Dy2O3 in Ia-3, Se on O's site | DFT-r2SCAN (remark: 4f moments left out) | local magnetic moment on the Se atom in charge state -1, within its PAW sphere 0.01 μB